Co4As3PS4 (Cm) | DFT-r2SCAN | energy of mixing ΔE_mix (reference states: CoPS and CoAsS, both in space group Pmn21) 6.721 meV/atom